DFT results

β-NaFeO2-type ZnGeN₂, Cu(Zn), site fraction 1/8; DFT-r2SCAN; length of lattice vector a: 5.417 angstrom; b lattice parameter: 6.447 angstrom; cell parameter along the c axis: 5.190 angstrom; average of the 4 shortest interatomic distances from the doping site: 2.034 angstrom; relative change in volume per atom: -0.158 %
MgPb₄Se₅ in C2/m; r2SCAN+SOC (remark: doubtful: it includes the strain energy of another functional's geometry); formation energy from the elements: -0.72 eV atom⁻¹
hcp Ni in P6₃/mmc, Pt(Ni), site fraction 1/36; DFT-PBEsol; average DOS within approximately ±0.4 eV of the Fermi level: 1.619 states/eV per atom; spin polarization P close to the Fermi level: -70.60 %; total spin magnetic moment of the cell: 23.3 μ_B; max. atomic spin moment m_s: 0.692 μ_B
Ni₅GaSe₈ in I4̄m2, P(Se) (next to 1 Ga and 3 Ni), site fraction 1/16; DFT-HSE06; ΔE_sub: 0.19 eV
MgZr2Pd9 in P4/mmm, neutral Zr vacancy, 24-atom cell; DFT-PBEsol; average DOS within approximately ±0.4 eV of the Fermi level: 0.807 states/eV per atom
Cu₃SbTe₄ in I4̄2m, Zn(Cu) (site 2 of 2), site fraction 1/12; rev-vdW-DF2; average DOS within approximately ±0.4 eV of the Fermi level: 0.408 states/eV per atom
SrLaAgSe₃ in P2₁/m; DFT-HSE06; calculated lowest direct band-gap energy E_dir: 2.020 eV
CaIrGaAl (001) in C2/m, 21.3 Å thin film; DFT-r2SCAN; calculated band gap E_g: 0.00 eV
In₅GaTeSe₅ in P3m1, Ga(In) (q = 0) (site 4 of 5), calculated in a cell of 36 atoms; DD-r2SCANH; calculated maximum gap around the Fermi energy: 1.112 eV; calculated gap between the highest occupied and lowest unoccupied levels: 1.112 eV
In₇AlP₆As₂ in R3m, Al(In) (q = 0) (site 7 of 7), calculated in a cell of 48 atoms; DFT-HSE06; calculated maximum gap around the Fermi energy: 1.124 eV; calculated gap between the highest occupied and lowest unoccupied levels: 1.124 eV
AgGa₂AsSe₂ (100) in I4̄m2, 8.0 Å thin film; DFT-r2SCAN; specific surface energy: 0.48 J m-2
Sr₂Au₄AlSn₃ in P4̄m2; WC; average DOS within approximately ±0.4 eV of the Fermi level: 0.388 states/eV per atom
Pt₂AgB in P2₁/m; BLYP; average DOS within approximately ±0.4 eV of the Fermi level: 0.266 states/eV per atom
Sr₂RuH₆ in Fm3̄m; DFT-HSE06; Hill-averaged shear modulus G_H: 34.99 GPa; VRH-averaged elastic modulus E: 85.92 GPa; C11: 110.1 GPa; C12: 23.88 GPa; C44: 30.42 GPa; ν_VRH: 0.228
TiIrCoSi in F4̄3m; DFT-PBEsol (remark: not the ground state); elastic-constant Debye temperature T_D: 379.9 K
Cd₄HgS₄Se (010) in Cm, 8.3 Å thin film; SOGGA; electron affinity χ: 4.37 eV
quadruple perovskite LaRu₄Cu₃O₁₂; DFT-r2SCAN; average DOS within approximately ±0.4 eV of the Fermi level: 0.743 states/eV per atom
W₂MoCo₃ in Pmm2; PET-OMat-S (machine-learned potential); minimum optical phonon frequency ω_min at the Γ point (imaginary modes negative): 60.25 cm⁻¹
rock-salt ZrC in Fm3̄m, Nb(Zr), site fraction 1/16; DFT-HSE06; average DOS within approximately ±0.4 eV of the Fermi level: 0.118 states/eV per atom
MnPtSe₄ in P2/m; DFT-r2SCAN; total magnetic moment per atom: 0.51 μB per atom
CaFe2SiP in I4mm, (100) surface, 3.9 Å film; LDA+SOC; work function Φ: 4.17 eV
HgSe in Pmn2₁; PBEsol+D3(BJ) (remark: doubtful: it includes the strain energy of another functional's geometry); formation energy from the elements: -0.05 eV atom⁻¹; vs experiment: HgSe (cubic, F-43m): formation enthalpy -59 kJ/mol
IrPdCuGa in F4̄3m, Cd(Ga), site fraction 1/8; DFT-HSE06; average DOS within approximately ±0.4 eV of the Fermi level: 0.308 states/eV per atom
Y₄HfN₅ (110) in I4/m, 10.7 Å thin film; HSE12s; calculated band gap E_g: 0.00 eV